First-principles data

compound; space group; system; functional; net magnetization [μB per atom]
orthorhombic MnCoSi; No. 62; (100) surface plane, film thickness 5.7 Å; PBE; 1.36